Calculated properties

At the PBE+U level, orthorhombic Gd₃Pd₄As₄ (Pmmm) shows a lattice parameter along the a axis of 4.040 Å, a lattice parameter b of 4.279 Å and a c lattice constant of 12.81 Å.

At the DFT-PBE level, trigonal GaAlAs₂ (P3m1) (P3m1 atomic arrangement with 17% mixed pairs) shows a formation energy of -0.40 eV atom⁻¹.

According to BLYP+U, orthorhombic MnTe (manganese(II) telluride) (Cmc2₁) has a maximum site-projected spin moment of 4.470 Bohr magnetons. When MnTe (NiAs type, P63/mmc) is measured, the ordered moment is 5 μB (for Mn).

According to r2SCAN+rVV10, cubic TlIn (Fd3̄m) (remark: doubtful: it includes the strain energy of another functional's geometry) has an energy difference ΔE with respect to the R3̄m ordered configuration of -0.023 meV atom⁻¹.

At the DFT-PBEsol level, monoclinic ZrWO₅ (Pm) (-1.5% (100) biaxial strain) shows a mean in-plane stress (negative in compression) of -3.442 GPa.

According to DFT-PBEsol, monoclinic AgZn₂GaO₄ (P2/m) (P = 4 GPa) has an electron effective mass of 0.43 m_e.

At the PET-OMAD-S (machine-learned potential) level, orthorhombic TiTaSiGe (Pmm2) (+0.8% (010) biaxial strain) shows an E_strained − E_unstrained of 0.999 meV atom⁻¹ and a mean in-plane stress (negative in compression) of 1.289 GPa.

According to DFT-PBEsol, orthorhombic Rb₃LiGe₄ (Pnma) (keeping the K₃LiGe₄ lattice) has a mean nearest-neighbour distance of 2.882 Å and an average distance from the Rb site to its first coordination shell of 3.787 Å.